Calculated properties

According to hybrid DFT (HSE06), aluminum vacancy (V_Al) in the vicinity of the Al2O3/Al0.25Ga0.75N(0001) interface (4.1-Å depth in Al0.25Ga0.75N relative to interface 2, (000-1) (N-polar) Al0.25Ga0.75N face adjoining Al2O3, bonded to 4 N atoms) (remark: one site in one model; this method missed its lab check) has an ε(-1/-2) − E_VBM, a-Al2O3 of 3.03 eV, an E_CBM(a-Al2O3) − ε(-1/-2) of 2.40 eV, an energy of the -2/-3 transition level relative to the valence-band edge of Al0.25Ga0.75N of 2.41 eV, an Ec − E(-2/-3), Al0.25Ga0.75N of 1.30 eV, an ε(-2/-3) − E_VBM, a-Al2O3 of 3.46 eV and an E_CBM(a-Al2O3) − ε(-2/-3) of 1.98 eV.
According to HISS, an O vacancy near the interface of amorphous Al2O3 on amorphous SiO2 (0.5 Å into the amorphous SiO2 from interface 1) (remark: one site in one model; a metastable level in HSE06; includes a wider rearrangement of the stack; the same calculation in HSE06 missed its lab check) has an ε(+2/+1) − E_VBM, a-Al2O3 of 4.22 eV.
At the hybrid DFT (HSE06) level, substitutional iron (Fe_Ga) near the interface in an amorphous Al2O3-on-InGa3Zn2O8 stack, both layers amorphous (site in the amorphous InGa3Zn2O8 film, 0.4 Å off interface 1, CN = 4 (O)) (remark: one site in one model; the glass itself may hold the carrier; includes a wider rearrangement of the stack; not converged with the cell's size; an unsure charge correction) shows an ε(+1/0) − E_VBM, a-Al2O3 of 1.65 eV and an E_CBM(a-Al2O3) − ε(+1/0) of 3.79 eV.